At the ωB97X-D3(BJ) level, gaseous Nb(iPr)Cl4 (name: tetrachloro(isopropyl)niobium) shows a Nb partial atomic charge (Hirshfeld) of 0.74 e, an isopropyl Hirshfeld charge of -0.04 e, a least positive Hirshfeld partial charge among the chlorine atoms of -0.20 e and a maximum Cl partial atomic charge (Hirshfeld) of -0.15 e.